Simulation summary

With learned potential, on a structure that it relaxed and DFT didn't, we obtain for a (11-20) slab of Co4 Ga1 Mn3 in No. 166 (slab: large) an E$_{ads}$(C) from an ML potential on its own relaxed geometry without DFT relaxation of 1.307 eV.
Calculations on the (001) surface of Mn5Fe5Ga2 in C2/m with learned potential, on a structure that it relaxed and DFT didn't yield an E$_{ads}$(C) from an ML potential on its own relaxed geometry without DFT relaxation of 1.09 eV, an E$_{ads}$(O) from an ML potential on its own relaxed geometry without DFT relaxation of -1.29 eV and a ΔE_C* − ΔE_O* (ML potential, geometry relaxed by the same potential and not by DFT) of 2.38 eV.
Calculations on a (1 1 0) slab of Heusler Co$_2$NbAl (slab: large) with learned potential, on a structure that it relaxed and DFT didn't yield an E$_{ads}$(C) from an ML potential on its own relaxed geometry without DFT relaxation of 0.956 eV, a ML-potential ΔE$_{ads}$(CH$_3$) on the ML-relaxed, not DFT-relaxed, structure of 0.10 eV and a MLIP adsorption energy of C relative to that of CH$_3$ (MLIP-relaxed structure, no DFT relaxation) of 0.86 eV.
Calculations on the (110) surface of Co2ZrAl in Fm-3m (slab: large) with learned potential, on a structure that it relaxed and DFT didn't yield an E$_{ads}$(C) from an ML potential on its own relaxed geometry without DFT relaxation of 0.978 eV, a ML-potential ΔE$_{ads}$(CH$_3$) on the ML-relaxed, not DFT-relaxed, structure of 0.15 eV and a MLIP adsorption energy of C relative to that of CH$_3$ (MLIP-relaxed structure, no DFT relaxation) of 0.83 eV.
With learned potential, on a structure that it relaxed and DFT didn't, we obtain for a (1 0 5) slab of Al4 Fe5 Si1 in No. 123 an E$_{ads}$(C) from an ML potential on its own relaxed geometry without DFT relaxation of 2.38 eV, an E$_{ads}$(O) from an ML potential on its own relaxed geometry without DFT relaxation of -0.98 eV and a ΔE_C* − ΔE_O* (ML potential, geometry relaxed by the same potential and not by DFT) of 3.36 eV.
With learned potential, on a structure that it relaxed and DFT didn't, we obtain for a (1 1 0) slab of Heusler ScPd$_2$Ga an E$_{ads}$(C) from an ML potential on its own relaxed geometry without DFT relaxation of 2.53 eV.
With learned potential, on a structure that it relaxed and DFT didn't, we obtain for a (10-10) slab of Fe3 Hf1 in No. 194 an E$_{ads}$(C) from an ML potential on its own relaxed geometry without DFT relaxation of 0.81 eV, an E$_{ads}$(O) from an ML potential on its own relaxed geometry without DFT relaxation of -2.95 eV and a ΔE_C* − ΔE_O* (ML potential, geometry relaxed by the same potential and not by DFT) of 3.758 eV.
Calculations on the (104) surface of Fe3CoAl4 in P4/mmm with learned potential, on a structure that it relaxed and DFT didn't yield an E$_{ads}$(C) from an ML potential on its own relaxed geometry without DFT relaxation of 2.45 eV, an E$_{ads}$(O) from an ML potential on its own relaxed geometry without DFT relaxation of -0.89 eV and a ΔE_C* − ΔE_O* (ML potential, geometry relaxed by the same potential and not by DFT) of 3.34 eV.